Simulation summary

formula & symmetry & case & functional & remark & migration energy E_m within the (001) plane excluding ZPE [eV] & E_m in the (001) plane (incl. r2SCAN ZPE) [eV] \\
\hline
tungsten carbide & P6̄m2, No. 187 & Bᵢ migration, along the migration path, B displaces a host C atom and occupies its site & r²SCAN+rVV10 on rescaled r²SCAN geometries & not checked against measurements; a lower path may have been missed & 4.56 & 4.53 \\